DFT results

sodium disilicate (space group Pbcn) | DFT-HSE06 | calculated min. direct gap 6.45 eV
K2SrNi4Ge4 (space group I4/mmm) | r²SCAN+rVV10 | bulk modulus B 19 GPa
CaCu2Si2 (space group I4/mmm) | DFT-r2SCAN | mass per unit volume 4.62 g/cm³ | energy relative to competing phases -35 meV/atom | E_coh 4.27 eV atom⁻¹ | N(EF) 0.29 per eV per atom
CuHgI3 (space group C2221), H interstitial | r²SCAN+rVV10, against HSE06's band edges | position of the defect's donor level below E_CBM 0.74 eV | ionization energy of the deepest defect level, measured from the nearer band edge 0.74 eV
Ba3ScHfZrO8F (space group Amm2) | DFT-HSE06 | ΔEf -3.48 eV atom⁻¹
Pa4N5Te3 (space group P4/nmm), (001) surface | DFT-r2SCAN | work function φ 5.96 eV
Zn2Ta2NF11 (space group Cmmm) | G0W0 with the Bethe-Salpeter equation (from r²SCAN) | calculated optical bandgap at the G0W0/BSE level 3.91 eV | lowest direct exciton energy (G0W0+BSE) 3.91 eV | calculated electron–hole binding energy counted in the optical gap E_opt 2.82 eV
Co2NiSi (space group F-43m), (111) surface | DFT-r2SCAN | surface energy 2.20 J/m2
Ru2Ir2Si3As (space group P21/c), (100)-oriented surface | DFT-r2SCAN | r2SCAN energy change on adsorption of H2O without dissociation -0.52 eV
Hf4Ti11WO32 (space group P1) | DFT-HSE06 | calculated electronic band gap Eg with SOC included 1.17 eV | mass per unit volume 6.24 g/cm³ | energy relative to competing phases 58 meV/atom
Cu2Ni2Mo3O12 (space group C2/c) | r²SCAN+U (remark: the magnetic order is undecided) | net magnetization 0.21 μ_B/atom
stibioclaudetite (SbAsO3) (space group P21/c), (010) surface | r²SCAN+rVV10 | surface energy 0.20 J/m2
CuAu7(SeO3)8 (space group P-1) | optB86b-vdW | mean atomic volume 15.5 Å^3/atom
Hf3TaWSi3N (space group P-31m) | DFT-r2SCAN | bulk modulus B 214 GPa
Ta (space group Pnma) | DFT-r2SCAN | mass per unit volume 16.59 g/cm³ | E_coh 7.92 eV atom⁻¹ | N(EF) 1.183 per eV per atom [observed: Ta (Im-3m): cohesive energy = 8.1 eV per atom (0 K); Ta (bcc, Im-3m): density = 16654 kg/m³ (293 K)]
MgSb2S4 (space group Pnma), Sn substitutional on Sb | r²SCAN+rVV10, against HSE06's band edges | position of the defect's donor level below E_CBM 1.20 eV | acceptor level above the VBM 0.74 eV | ionization energy of the deepest defect level, measured from the nearer band edge 0.74 eV
LiZn6Mo16TcO56 (space group P1) | DFT-r2SCAN (remark: the magnetic order is undecided) | largest atom-resolved magnetic moment 0.84 μB | μ0M 0.02 T | magnetic energy difference ΔE = E_other − EFM (lowest-energy other order) 0.0 meV per magnetic atom
TiBeP (space group P63/mmc), (11-20) surface | DFT-r2SCAN | surface energy 0.99 J/m2
Mg2NiRh (space group Fm-3m) | DFT-r2SCAN | net magnetization 0.00 μ_B/atom
Mg6PdTi5Br36 (space group P321), (0001)-oriented surface | DFT-r2SCAN | surface energy 0.03 J/m2
Nd2Ni2S (space group R-3m), (0001)-oriented surface | DFT-r2SCAN | work function φ 4.53 eV
Bi2Sn2O7 (space group P41212) | DFT-r2SCAN | mass per unit volume 8.37 g/cm³ | E_coh 4.44 eV atom⁻¹
VCo2Cu (space group Fm-3m) | DFT-r2SCAN | largest atom-resolved magnetic moment 1.54 μB | μ0M 0.00 T | Fermi-level spin polarization magnitude 0.00 %
Pd2Se (space group Pnma), (211)-oriented surface | DFT-r2SCAN | surface energy 0.55 J/m2
Cs3BaSrBiO6 (space group C2) | DFT-r2SCAN | mass per unit volume 6.20 g/cm³ | energy relative to competing phases 24 meV/atom | E_coh 3.97 eV atom⁻¹
Gd(C2H3O2)2(HCO2)·2H2O (space group P21/m) | r²SCAN+rVV10 | ΔEf -1.13 eV atom⁻¹
YMoO3 (space group Pnma) | r²SCANh | mean atomic volume 12.1 Å^3/atom
BaNd2Sc2O7 (space group P42/mnm) | a search for hops corrected in HSE06 (with a learned potential, which alone relaxed some or all structures) (remark: here with no correction for the supercell's size) | HSE06-calculated migration energy Em for 3D diffusion of H_i 1.05 eV
aluminum arsenate (space group P-421m) | DFT-r2SCAN | mass per unit volume 5.13 g/cm³ | energy relative to competing phases 21 meV/atom | E_coh 5.12 eV atom⁻¹ [observed: AlAsO4 (alarsite, P3121): density = 3.32 g/cm³]
KSi18As6 (space group P-31m) | DFT-r2SCAN | net magnetization 0.00 μ_B/atom
CuZn2AlS4 (space group I-42m), (110)-oriented surface, slab: large | the study of adsorption in HSE06 (starting from r²SCAN's structures) | CO adsorption energy (HSE06) -0.59 eV
Eu6ClF13 (space group P3) | DFT-r2SCAN | mass per unit volume 6.06 g/cm³ | energy relative to competing phases 24 meV/atom | E_coh 5.39 eV atom⁻¹ | N(EF) 1.50 per eV per atom